Calculated properties

## a-SiO2 with a surface OH coverage of 4.1 per nm², reaction O-H* + Ru(C6H6)(chd) → O-Ru(C6H6)(chd·H)* (Ru(C6H6)(chd) = (benzene)(1,3-cyclohexadiene)ruthenium) at a full inhibitor layer of (dimethylamino)trimethylsilane (bound by SiMe3(NMe2) + H* → SiC3H9* + C2H7N; 2.8 per nm²), A = 1.45 nm², P = 10 Pa
transition-state theory on optB88-vdW//r2SCAN+rVV10 results
remark: not checked against measurements; a spectator ligand has slipped on or left its metal; one patch of a glass that a learned potential made; the product can fall back, so it assumes a further step that takes 1 s; the slab has a lower form; with estimated vibrations
log10 of the net rate per site in s⁻¹ at 150 °C, for this reaction in the absence of competing ones: -41.6
log10 of the net rate per site in s⁻¹ at 250 °C, for this reaction in the absence of competing ones: -36.6
log10 of the net rate per site in s⁻¹ at 350 °C, for this reaction in the absence of competing ones: -33.2

## Cu(100), with half a layer of Cl in fourfold hollows (c(2×2)), reaction Cl* + H2 → H* + HCl, A = 1.01 nm², P = 10 Pa
transition-state theory on optB88-vdW//r2SCAN+rVV10 results
remark: r2SCAN+rVV10 missed its lab check on barriers
log10 of the net rate per site in s⁻¹ at 150 °C, for this reaction in the absence of competing ones: -13.5
log10 of the net rate per site in s⁻¹ at 250 °C, for this reaction in the absence of competing ones: -10.4
log10 of the net rate per site in s⁻¹ at 350 °C, for this reaction in the absence of competing ones: -8.3
log10 of the net rate per site in s⁻¹ at 450 °C, for this reaction in the absence of competing ones: -6.8

## a-Al2O3 with a surface OH coverage of 7.2 per nm², reaction O-H* + Ru(tmm)(CO)3 → O-Ru(CO)3(tmm·H)* (Ru(tmm)(CO)3 = tricarbonyl(trimethylenemethane)ruthenium) at a full inhibitor layer of ethanol (bound by EtOH + OH* → C2H5O* + H2O; 5.4 per nm²), less one molecule per cell,, A = 1.11 nm², P = 10 Pa
transition-state theory on ωB97M-V//r2SCAN+rVV10 results
remark: not checked against measurements; one patch of a glass that a learned potential made; the product can fall back, so it assumes a further step that takes 1 s; the slab has a lower form; with estimated vibrations
log10 of the net rate per site in s⁻¹ at 150 °C, for this reaction in the absence of competing ones: -33.8
log10 of the net rate per site in s⁻¹ at 250 °C, for this reaction in the absence of competing ones: -30.1
log10 of the net rate per site in s⁻¹ at 350 °C, for this reaction in the absence of competing ones: -27.5

## bare Ru(0001), reaction [C4H9S]* + Ti(NMe2)4 → NMe2* + [C4H9S]Ti(NMe2)3 (Ti(NMe2)4 = tetrakis(dimethylamido)titanium) at a full inhibitor layer of butanethiol (bound by BuSH → C4H9S* + ½ H2; 5.7 per nm²), less one molecule per cell,, 1.57 nm² cell, gas at 10 Pa
transition-state theory on r2SCAN+rVV10 results
remark: not checked against measurements; from a constrained structure, not a true saddle; the final products' energy is unknown; with estimated vibrations
log10 of the net rate per site in s⁻¹ at 150 °C, for this reaction in the absence of competing ones: -46.1
log10 of the net rate per site in s⁻¹ at 250 °C, for this reaction in the absence of competing ones: -38.6
log10 of the net rate per site in s⁻¹ at 350 °C, for this reaction in the absence of competing ones: -33.5

## amorphous Si3N4 with surface densities of 4.3 NH2 and 4.3 NH per nm², reaction N-H* + HfCp(NMe2)3 → N-Hf(C5H5)(NMe2)2* + HNMe2 (HfCp(NMe2)3 = (cyclopentadienyl)tris(dimethylamido)hafnium) at a full inhibitor layer of CF3COOH (bound by CF3COOH + NH2* → C2O2F3* + NH3; 3.4 per nm²), less one molecule per cell,, A = 1.16 nm², P = 10 Pa
transition-state theory on r2SCAN+rVV10 results
remark: not checked against measurements; an unconfirmed saddle; its edge-sharing tetrahedra may be unusually reactive; one patch of a glass that a learned potential made; the slab has a lower form; with estimated vibrations
log10 of the net rate per site in s⁻¹ at 150 °C, for this reaction in the absence of competing ones: -13.7
log10 of the net rate per site in s⁻¹ at 250 °C, for this reaction in the absence of competing ones: -12.3
log10 of the net rate per site in s⁻¹ at 350 °C, for this reaction in the absence of competing ones: -11.4

## bare W(110), reaction C4H10N* → C4H9* + HN* at a full inhibitor layer of butylamine (bound by BuNH2 → C4H10N* + ½ H2; 6.1 per nm²), 1.48 nm² cell
transition-state theory on optB88-vdW//r2SCAN+rVV10 results
remark: r2SCAN+rVV10 missed its lab check on layers' densities and losses; the loss may only thin the layer; the product can fall back, so it assumes a further step that takes 1 s; the products may lie far above their lowest places; with estimated vibrations
log10 of the net rate per site in s⁻¹ at 150 °C, for this reaction in the absence of competing ones: -2.1
log10 of the net rate per site in s⁻¹ at 250 °C, for this reaction in the absence of competing ones: 0.9
log10 of the net rate per site in s⁻¹ at 350 °C, for this reaction in the absence of competing ones: 2.7
log10 of the net rate per site in s⁻¹ at 450 °C, for this reaction in the absence of competing ones: 2.7

## bare (100) face of TiN, reaction Mo(C6H6)2 → C12H11Mo* + H* (by C-H scission, on the surface's metal atoms) at a full inhibitor layer of bis(dimethylamino)dimethylsilane (bound by SiMe2(NMe2)2 → SiC4H12N* + C2H6N*; 1.1 per nm²), less one molecule per cell,, A = 1.78 nm², P = 10 Pa
transition-state theory on optB88-vdW//r2SCAN+rVV10 results
remark: not checked against measurements; a structure isn't fully relaxed; assumes that the H is carried off; its electronic state is in doubt; with estimated vibrations
log10 of the net rate per site in s⁻¹ at 150 °C, for this reaction in the absence of competing ones: -6.2
log10 of the net rate per site in s⁻¹ at 250 °C, for this reaction in the absence of competing ones: -5.0
log10 of the net rate per site in s⁻¹ at 350 °C, for this reaction in the absence of competing ones: -4.1

## Si(100) (2×1) reconstructed surface with every dimer atom capped by one H, reaction Ru(PhEt)(Et-chd) → Ru(PhEt)* + Et-chd (Ru(PhEt)(Et-chd) = (1-ethyl-1,4-cyclohexadiene)(ethylbenzene)ruthenium), A = 1.18 nm², P = 10 Pa
transition-state theory on optB88-vdW//r2SCAN+rVV10 results
remark: r2SCAN+rVV10 missed its lab check on sticking probabilities; a lower path may exist; from a constrained structure, not a true saddle; other bonds change too; with estimated vibrations
log10 of the net rate per site in s⁻¹ at 150 °C, for this reaction in the absence of competing ones: 1.1
log10 of the net rate per site in s⁻¹ at 250 °C, for this reaction in the absence of competing ones: 0.1
log10 of the net rate per site in s⁻¹ at 350 °C, for this reaction in the absence of competing ones: -0.6
log10 of the net rate per site in s⁻¹ at 450 °C, for this reaction in the absence of competing ones: -1.0

## hydroxylated monoclinic ZrO2(-111) with 4.5 bridging OH nm⁻², reaction O-H* + Ru(chd)(CO)3 → O-Ru(CO)3(chd·H)* (Ru(chd)(CO)3 = tricarbonyl(1,3-cyclohexadiene)ruthenium), A = 1.33 nm², P = 10 Pa
transition-state theory on rev-vdW-DF2//r2SCAN+rVV10 results
remark: this method missed its lab check on sticking probabilities; a lower path may exist; the product can fall back, so it assumes a further step that takes 1 s; with estimated vibrations
log10 of the net rate per site in s⁻¹ at 150 °C, for this reaction in the absence of competing ones: -19.5
log10 of the net rate per site in s⁻¹ at 250 °C, for this reaction in the absence of competing ones: -16.5
log10 of the net rate per site in s⁻¹ at 350 °C, for this reaction in the absence of competing ones: -15.4
log10 of the net rate per site in s⁻¹ at 450 °C, for this reaction in the absence of competing ones: -15.5

## hydroxylated monoclinic HfO2(-111) surface with 2.3 terminal and 2.3 bridging OH groups per nm², reaction OH* + aniline → NHPh* + H2O, A = 1.31 nm², P = 10 Pa
transition-state theory on rev-vdW-DF2//r2SCAN+rVV10 results
remark: this method missed its lab check on sticking probabilities; a lower path may exist; an unconfirmed saddle; with estimated vibrations
log10 of the net rate per site in s⁻¹ at 150 °C, for this reaction in the absence of competing ones: -2.5
log10 of the net rate per site in s⁻¹ at 250 °C, for this reaction in the absence of competing ones: 0.4
log10 of the net rate per site in s⁻¹ at 350 °C, for this reaction in the absence of competing ones: 0.8
log10 of the net rate per site in s⁻¹ at 450 °C, for this reaction in the absence of competing ones: 0.9

## clean Mo(110), reaction ZnEt2 → ZnEt* + Et* (ZnEt2 = diethylzinc), A = 1.12 nm², P = 10 Pa
transition-state theory on optB88-vdW//r2SCAN+rVV10 results
remark: r2SCAN+rVV10 missed its lab check on sticking probabilities; the saddle may be that of another motion
log10 of the net rate per site in s⁻¹ at 150 °C, for this reaction in the absence of competing ones: 4.4
log10 of the net rate per site in s⁻¹ at 250 °C, for this reaction in the absence of competing ones: 4.3
log10 of the net rate per site in s⁻¹ at 350 °C, for this reaction in the absence of competing ones: 4.2
log10 of the net rate per site in s⁻¹ at 450 °C, for this reaction in the absence of competing ones: 3.0

## clean Co(0001), reaction MoO2Cl2 → MoO2Cl* + Cl* at a full inhibitor layer of aniline (bound by aniline → C6H6N* + ½ H2; 2.0 per nm²), A = 1.47 nm², P = 10 Pa
transition-state theory on r2SCAN+rVV10 results
remark: not checked against measurements; a higher saddle may lie on the way; from a constrained structure, not a true saddle; the inhibitors move aside, over an unknown barrier; the product can fall back, so it assumes a further step that takes 1 s; with estimated vibrations
log10 of the net rate per site in s⁻¹ at 250 °C, for this reaction in the absence of competing ones: 4.2
log10 of the net rate per site in s⁻¹ at 400 °C, for this reaction in the absence of competing ones: 4.2
log10 of the net rate per site in s⁻¹ at 550 °C, for this reaction in the absence of competing ones: 3.5

## bare C54-TiSi2(001) slab, reaction MoO2Cl2 → MoO2Cl* + Cl* at a full inhibitor layer of ethanol (bound by EtOH → C2H5O* + H*; 5.1 per nm²), A = 1.57 nm², P = 10 Pa
transition-state theory on rev-vdW-DF2//r2SCAN+rVV10 results
remark: not checked against measurements; from a constrained structure, not a true saddle; the product can fall back, so it assumes a further step that takes 1 s; the slab has a lower form; the top may be a constrained point on the way into the layer; with estimated vibrations
log10 of the net rate per site in s⁻¹ at 250 °C, for this reaction in the absence of competing ones: -3.0
log10 of the net rate per site in s⁻¹ at 400 °C, for this reaction in the absence of competing ones: -5.4
log10 of the net rate per site in s⁻¹ at 550 °C, for this reaction in the absence of competing ones: -7.0

## a-InGaZnO4 with a surface OH coverage of 6.9 per nm², reaction O-H* + Ru(tmm)(CO)3 → O-Ru(CO)3(tmm·H)* (Ru(tmm)(CO)3 = tricarbonyl(trimethylenemethane)ruthenium) at a full inhibitor layer of butanethiol (bound by BuSH + OH* → C4H9S* + H2O; 5.2 per nm²), A = 1.16 nm², P = 10 Pa
transition-state theory on optB88-vdW//r2SCAN+rVV10 results
remark: not checked against measurements; from a constrained structure, not a true saddle; one patch of a glass that a learned potential made; the final products' energy is unknown; the slab has a lower form; with estimated vibrations
log10 of the net rate per site in s⁻¹ at 150 °C, for this reaction in the absence of competing ones: -52.6
log10 of the net rate per site in s⁻¹ at 250 °C, for this reaction in the absence of competing ones: -42.7
log10 of the net rate per site in s⁻¹ at 350 °C, for this reaction in the absence of competing ones: -36.0

## amorphous WO3 with 4.1 OH per nm² (a model of tungsten's native oxide), reaction Ru(tmm)(CO)3 → Ru(tmm)(CO)2* + CO (Ru(tmm)(CO)3 = tricarbonyl(trimethylenemethane)ruthenium) at a full inhibitor layer of trimethoxy(propyl)silane (bound by Si(nPr)(OMe)3 + H* → SiC5H13O2* + CH4O; 2.0 per nm²), 1.46 nm² cell, gas at 10 Pa
transition-state theory on rev-vdW-DF2//r2SCAN+rVV10 results
remark: not checked against measurements; an unconfirmed saddle; one patch of a glass that a learned potential made; with estimated vibrations
log10 of the net rate per site in s⁻¹ at 150 °C, for this reaction in the absence of competing ones: -22.4
log10 of the net rate per site in s⁻¹ at 250 °C, for this reaction in the absence of competing ones: -18.3
log10 of the net rate per site in s⁻¹ at 350 °C, for this reaction in the absence of competing ones: -15.4